DFT results

[r2SCAN] CuPt-ordered InGaSb2 [R3m, no. 160], under uniaxial strain of -2% in the [11-20] direction (remark: doubtful: it includes the strain energy of another functional's geometry): energy relative to the unstrained cell = 4.123 meV/atom
[SevenNet-0 (machine-learned potential)] GaAlAsSb [P3m1, no. 156]: volume = 26.7 Å³/atom
[SevenNet-l3i5+D3(BJ) (machine-learned potential)] ScAl3O6 [R3, no. 146]: formation energy = -3.19 eV/atom
[PBEsol] ZrTi3O8 [C222, no. 21], under uniaxial strain of -1.5% in the [001] direction: lattice constant a = 5.440 Å, lattice constant b = 9.958 Å, lattice constant c = 5.333 Å, density = 4.171 g/cm³, mean distance to the nearest neighbour = 1.933 Å, shortest distance from Zr to its first shell of neighbours = 2.037 Å
[PBE+D3(BJ)] Sn2S3Se [P3m1, no. 156]: bulk modulus = 35 GPa
[PBE+D3(BJ)] NbMoSe3Te [P3m1], +1.6% biaxial strain in the (0001) plane: lattice constant a = 3.447 Å, lattice constant c = 12.85 Å, density = 6.948 g/cm³, mean distance to the nearest neighbour = 2.606 Å, shortest distance from Te to its first shell of neighbours = 2.784 Å, longest distance from Te to its first shell of neighbours = 2.784 Å
[GFN1-xTB (tight binding)] Ge3Si [P3m1], +2.4% biaxial strain in the (0001) plane, other dimensions held: energy relative to the unstrained cell = 13.90 meV/atom, mean in-plane stress, positive in tension = 3.629 GPa
[PBEsol] TaNbW2 [P2/m]: volume = 16.5 Å³/atom
[RPBE] Co2RuSi [Fm-3m, no. 225], in the unit cell of Co2FeSi: density of states within about 0.2 eV of the Fermi level = 1.165 states/eV per atom, mean Fermi velocity = 2.492 10⁵ m/s, spin polarisation near the Fermi level = -51.54 %, largest spin moment on one atom = 1.353 μB
[PET-OMAD-S (machine-learned potential)] Y2ScAlN4 [P4mm]: volume = 12.3 Å³/atom
[LDA] CoNiSi4 [R-3m], -1% uniaxial strain along [11-20]: density of states within about 0.4 eV of the Fermi level = 0.207 states/eV per atom
[r2SCAN] InAl2GaO6 [R3, no. 146], +3% (0001) biaxial strain: static dielectric constant = 14.4